First-principles data

BaCuZnPTe (Pnma, #62) by HSE06+D3 => formation energy from the elements -0.91 eV atom⁻¹
Mg$_{5}$Bi$_{2}$Te$_{2}$ (magnesium bismuth telluride) (I-42d, #122), point defect H$_{i}$ by the study of a defect (r2SCAN+rVV10, against HSE06's band edges) => defect formation energy (DFE) with E$_{F}$ at the center of the band gap, under defect-favoring growth conditions 1.27 eV
ordered Mg$_{1.5}$Cd$_{0.5}$RhCuSb$_{2}$ (P-4m2, #115) by r2SCAN+rVV10 => net spin moment 0.00 μB per atom
Ba2MgTe3 (Pnma), (001) surface by r²SCAN => surface energy σ 0.35 J/m^2